| Compound | Space group | System | Functional | Remark | Result |
|---|---|---|---|---|---|
| F1 Sb3 Sr5 | I4/mcm | electrons as charge carriers | r2SCAN + SOC | The undoped crystal's own electrons and holes change the coefficient by 10 μV/K or more up to 10¹⁸ per cm³ at 900 K, and the second set's often at heavier doping and lower temperature too. Those values hang on the gap, and on giving electrons and holes the same relaxation time. r2SCAN usually makes a gap too narrow. HSE06 gives these bands a gap of 0.99 eV | thermoelectric power (TEP) at 600 K with doping of 1e+18 per cubic centimetre -598 μV K⁻¹; thermoelectric power (TEP) at 600 K with doping of 1e+19 per cubic centimetre -401 μV K⁻¹; thermoelectric power (TEP) at 600 K with doping of 1e+20 per cubic centimetre -214 μV K⁻¹; thermoelectric power (TEP) at 600 K with doping of 1e+21 per cubic centimetre -70 μV K⁻¹ |
| As1 Bi1 Se3 | R3m | - | r2SCAN+rVV10 | has imaginary modes | most imaginary phonon frequency -46 cm⁻¹; maximum phonon frequency 222 cm⁻¹; frequency of the highest longitudinal optical (LO) mode at the Γ point 221 cm⁻¹ |
| H3 K1 N1 O3 P1 | P21/c | electrons as charge carriers | r2SCAN + SOC | - | thermoelectric power (TEP) at 900 K with doping of 1e+18 per cubic centimetre -563 μV K⁻¹; thermoelectric power (TEP) at 900 K with doping of 1e+19 per cubic centimetre -366 μV K⁻¹; thermoelectric power (TEP) at 900 K with doping of 1e+20 per cubic centimetre -180 μV K⁻¹ |
| Mn2GaCr3Se8 | R-3m | - | r2SCAN | - | maximum phonon frequency 284 cm⁻¹; phonon band centre 169 cm⁻¹; Debye temperature from the mean phonon frequency 325 K; width of the widest forbidden frequency range between phonon bands 0 cm⁻¹; ZPE 31.5 meV atom⁻¹; specific heat at constant volume at 298 K 0.339 J g⁻¹ K⁻¹ |
| Be4 Cd1 Te5 | I-4m2 | valence-band holes | r2SCAN + SOC | - | maximum S²σ/τ at room temperature 5.4 ×10¹⁰ W/(m K² s); maximum S²σ/τ at 600 K 15 ×10¹⁰ W/(m K² s); maximum S²σ/τ at 900 K 28 ×10¹⁰ W/(m K² s) |
| YZn3N3 | P63/mmc | - | r2SCAN | - | F_vib(50 K) 56 meV atom⁻¹; F_vib(100 K) 54 meV atom⁻¹; F_vib(200 K) 42 meV atom⁻¹; F_vib(298 K) 22 meV atom⁻¹; F_vib(600 K) -77 meV atom⁻¹; F_vib(1000 K) -264 meV atom⁻¹ |
| Dy1 Na1 Se2 | R-3m | - | r2SCAN+rVV10 and r2SCAN | - | average ħω_LO 27 meV |
| ordered Cd0.5Zn0.5Te | R3m | for T = 300 K | r2SCAN+rVV10 | - | 50% thermal conductivity accumulation frequency 32 cm⁻¹; 90% thermal conductivity accumulation frequency 73 cm⁻¹ |